Simulation summary

Task: estimate the r2SCAN meta-GGA result for La4PdPtSi6 (space group C2).
Answer: mean distance from Pd to its 3 nearest neighbours 2.466 Å and mean distance from Pt to its 3 nearest neighbours 2.436 Å